First-principles data

Task: estimate the optB86b-vdW result for 3C-SiC (space group F-43m).
Answer: calculated electronic band gap 1.4 eV
As measured, SiC (F-43m) has a band gap of 2.4 eV (beta).

Q: What does hybrid DFT (HSE06) give for CsBiS2 (space group R3m) (on the lattice of TlBiS2)?
A: The calculated electronic band gap is 1.7 eV.
As measured, unstrained CsBiS2 (γ) has a band gap of 1.1 eV.